Formula, Space group, Case, Functional, Remark, Result, expt.
wurtzite zinc monosulfide, -, +1% biaxial strain in the (0001) plane, HSE06@PBE, -, calculated band gap 3.17 eV, "unstrained ZnS (2H, P63mc): band gap = 3.91 eV (2 K, gap at Gamma)"
Mn2SeTe, -, 2D sheet, GGA-PBEsol, -, mean distance to the nearest neighbour 2.399 Å; height between the outermost atoms 3.299 Å; lattice constant a 3.594 Å; mean distance from the Mn site to its 8 nearest neighbours 2.491 Å, -
Hg2SSe, Pmc21, -, GGA-PBEsol, -, calculated band gap 0.00 eV, -
molybdenum(IV) telluride, -, "2D sheet, -1.6% uniaxial strain in its plane, at right angles to a shortest lattice vector", GGA-PBEsol, -, electron affinity 3.71 eV, -
Ba3SnO4, -, "2D sheet, on the lattice of Sr3SnO4", HSE, doubtful, electron affinity 2.72 eV, -
iron triantimonide skutterudite, -, -1.6% uniaxial strain along [111], GGA-PBE, -, lattice constant a 9.165 Å; density 7.268 g/cm³; mean distance to the nearest neighbour 2.544 Å; shortest distance from Sb to its first shell of neighbours 2.541 Å; longest distance from Sb to its first shell of neighbours 2.556 Å; mean transverse strain 0.507 %, "unstrained FeSb3 (skutterudite, Im-3): a = 9.212 Å"
tetragonal VNb2CN2, I4mm, -, MACE-MPA-0 (machine-learned potential), -, bulk modulus 271 GPa, -
Pt4SeS7, -, "2D sheet, +0.5% biaxial strain in its plane", r²SCAN, -, mean electron mass 0.79 m_e, -
orthorhombic MgZn2Se3, Imm2, -, PBE+D3, -, volume 23.8 Å³/atom, -
WMoTe2S2, -, 2D sheet, PBE+SOC, -, density of states within about 0.2 eV of the Fermi level 0.336 states/eV per atom, -
orthorhombic InGaTe2, I222, +0.8% biaxial strain in the (001) plane, GGA-PBE, -, "energy relative to the unstrained cell 0.522 meV/atom; mean in-plane stress, positive in tension 0.354 GPa", -
tetragonal Pb2TiSnO6, I4mm, -0.5% biaxial strain in the (001) plane, GGA-PBE, -, calculated smallest direct gap 2.657 eV, -